[HSE] wurtzite aluminum nitride (#186), (Sc_Al + Va_N) complex, charge 0, spin 1/2, about Cs symmetry, nucleus: Al with 4 N at 1.87 to 1.90 Å, 5.35 Å from the atom with the most spin, mean of 2 alike: quadrupole coupling constant C_Q(²⁷Al) = 2.06 MHz, EFG asymmetry parameter η = 0.22, atomic spin population (Voronoi partitioning) = 0.008 electrons, local s-channel spin population (PAW-sphere projection) = 0.003 electrons, spin-up minus spin-down p occupation in the atom's PAW sphere = 0.003 electrons, integrated d spin density inside the atomic PAW sphere = 0.001 electrons